Computed values

bare Ru(0001) slab, C atom (in C3H9Si; bonded to 3 H and Si; one of 3 alike) of the adsorbed product of the step SiMe3(NMe2) → SiMe3* + NMe2*, adsorbate coverage of 0.99 per nm²
functional: r2SCAN ΔSCF on r2SCAN+rVV10 geometries
remark: not checked against measurements; the product may have lower forms
shift in carbon 1s binding energy, after adding the work function of the surface without adsorbate, from that of C bonded to 3 H and one Si in N,N-dimethyltrimethylsilylamine vapour: -1.28 eV
initial-state shift ΔE_init(C 1s) relative to C bonded to 3 H and Si in a free SiMe3(NMe2) molecule, corrected by adding the work function of the slab without adsorbate: 0.96 eV
screening part of the carbon 1s core-level shift measured from C with 3 H and one Si as bonded neighbours in SiMe3(NMe2) vapour (aligned to the vacuum level by adding the adsorbate-free work function): -2.24 eV

OH-terminated α-cristobalite SiO2(101) bearing 4.9 single Si–OH groups per square nanometer, C atom (in a molecule with no bond to the surface; bonded to 3 H and N; one of 4 alike) of intact adsorbed SiMe2(NMe2)2, adsorbate coverage of 0.61 per nm²
functional: PBEsol ΔSCF on r2SCAN+rVV10 geometries
remark: not checked against measurements
C 1s core-level binding energy minus that of C bonded to 3 H and one N in SiMe2(NMe2)2(g): 0.01 eV

pristine (0001) facet of α-phase Al2O3, C atom (bonded to 3 H and C; one of 2 alike) of intact adsorbed ZnEt2, adsorbate coverage of 0.73 per nm²
functional: r2SCAN ΔSCF on r2SCAN+rVV10 geometries
remark: not checked against measurements; at best metastable, as a reacted form is lower
core-level C 1s binding-energy shift (relative to C bonded to 3 H and C in gaseous ZnEt2): -0.20 eV
initial-state part of the C 1s shift (relative to C bonded to 3 H and C in gaseous ZnEt2): 0.71 eV
final-state (screening) part of the C 1s shift (relative to C bonded to 3 H and C in gaseous ZnEt2): -0.91 eV

Si(100)-(2×1), with one OH and one H on each dimer, and every OH on the same side of the row, C atom (in CHF2; bonded to H and 2 F, and to O of the surface) of reacted CF2 (turned into CHF2 (with H from the slab, on O)), coverage 0.85 per nm²
functional: PBEsol ΔSCF on r2SCAN+rVV10 geometries
remark: not checked against measurements; other products may be lower; less sure, as electrons probably drifted into a level that the hole pulls down
C 1s binding energy shift relative to C bonded to 2 F in gas-phase CF2: -2.97 eV

bare Mo(110) slab, C atom (in CO; bonded to O, and to 3 Mo of the surface) of the adsorbed product of the step CoCp(CO)2 → Co(C5H5)(CO)* + CO*, adsorbate coverage of 0.89 per nm²
functional: r2SCAN ΔSCF on r2SCAN+rVV10 geometries
remark: not checked against measurements; the product may have lower forms
C 1s core-electron binding energy shift (ΔCEBE) relative to C bonded to O and Co in the free CpCo(CO)2 molecule, corrected by adding the adsorbate-free surface's work function: -3.70 eV
initial-state part of the C 1s shift (relative to C bonded to O and Co in gaseous CoCp(CO)2, after adding the adsorbate-free surface's work function): -0.06 eV
final-state (screening) part of the C 1s shift (relative to C bonded to O and Co in gaseous CoCp(CO)2, after adding the adsorbate-free surface's work function): -3.64 eV

bare amorphous InGaZnO4 substrate, C atom (bonded to H and 2 O) of intact adsorbed HCOOH, adsorbate coverage of 0.86 per nm²
functional: r2SCAN ΔSCF on r2SCAN+rVV10 geometries
remark: not checked against measurements; one small patch, and a learned potential made the glass; at best metastable, as a reacted form is lower; less sure, as electrons probably drifted into a level that the hole pulls down
C 1s core-level shift relative to C bonded to H and 2 O in gas-phase HCOOH: -0.70 eV
final-state (screening) part of the C 1s shift (relative to C bonded to H and 2 O in gaseous HCOOH): -2.23 eV

a-HfO2 (6.7 OH/nm²), C atom (bonded to 3 H and Al; C-Al 1.99 Å) of intact adsorbed AlMe3, adsorbate coverage of 0.84 per nm²
functional: r2SCAN ΔSCF on r2SCAN+rVV10 geometries
remark: not checked against measurements; one small patch, and a learned potential made the glass; a bond of the surface opens
C 1s core-level shift with respect to C bound to 3 H and Al in gaseous TMA: -1.49 eV
initial-state contribution to the C 1s core-level shift relative to C bonded to 3 H and Al in gas-phase AlMe3: -0.57 eV
final-state (screening) part of the C 1s shift (relative to C bonded to 3 H and Al in gaseous AlMe3): -0.92 eV

bare RuAl (110) substrate, C atom (bonded to 3 H and C; one of 2 alike) of intact adsorbed AlMe2(OiPr), adsorbate coverage of 1.00 per nm²
functional: PBEsol ΔSCF on r2SCAN+rVV10 geometries
remark: not checked against measurements; at best metastable, as a reacted form is lower
core-level C 1s binding-energy shift (relative to C bonded to 3 H and C in gaseous AlMe2(OiPr), after adding the adsorbate-free surface's work function): -0.92 eV

bare NiAl (110) substrate, C atom (bonded to H and 2 C, and to Ni of the surface) of intact adsorbed hexafluoroacetylacetone (enol), adsorbate coverage of 1.08 per nm²
functional: PBEsol ΔSCF on r2SCAN+rVV10 geometries
remark: not checked against measurements
core-level C 1s binding-energy shift (relative to C bonded to H and 2 C in gaseous Hhfac, after adding the adsorbate-free surface's work function): -2.30 eV

bare Ir(111) slab, C atom (bonded to H, O and 2 C) of intact adsorbed iPrOH, adsorbate coverage of 0.98 per nm²
functional: RPBE ΔSCF on r2SCAN+rVV10 geometries
remark: not checked against measurements
core-level C 1s binding-energy shift (relative to C bonded to H, O and 2 C in gaseous iPrOH, after adding the adsorbate-free surface's work function): -0.85 eV

non-crystalline Si3N4 functionalized with NH2 at 4.3 groups/nm² and NH at 4.3 groups/nm², C atom (in C3H9Si; bonded to 3 H and Si; one of 3 alike) of the adsorbed product of the step N-H* + SiMe3(NMe2) → N-SiMe3* + HNMe2, adsorbate coverage of 0.86 per nm²
functional: PBEsol ΔSCF on r2SCAN+rVV10 geometries
remark: not checked against measurements; one small patch, and a learned potential made the glass; the surface is metastable, as it has a lower form; the product may have lower forms
ΔEB(C 1s) relative to C bound to one Si and 3 H in gaseous (CH3)3SiN(CH3)2: -1.40 eV